DFT results

Q: What does HSE06+D3(BJ) give for monoclinic HfVSe$_{4}$ [P2/m, monoclinic]?
A: The DOS within ~0.2 eV of E$_{F}$ is 0.232 states/eV per atom, the degree of spin polarisation around E$_{F}$ is 42.47 %, the arithmetic mean of the Voigt and Reuss shear moduli is 22.67 GPa, the Young's modulus (Voigt–Reuss–Hill average) is 58.23 GPa, the maximum local spin moment is 1.647 μ_B and the Poisson's ratio (Voigt–Reuss–Hill average) is 0.284.

Task: estimate the r2SCAN+SOC result for hexagonal ZrNbRuC [P6$_{3}$mc, hexagonal].
Answer: DOS within ~0.2 eV of E$_{F}$ 0.511 states/eV per atom